{"formula": "tetragonal (P42/nmc) Hf0.5Zr0.5O2 with Cr on 18.8% of the cation sites and compensating vacancies on 4.69% of the O sites", "case": "stress-free, one quasi-random Hf13Zr13Cr6O61 cell", "xc": "PBEsol", "remark": "not checked against measurements; the tetragonal cell is distorted, and is tetragonal only on average; the gap is narrow, which makes responses unsure", "mean electronic dielectric constant": 5.63}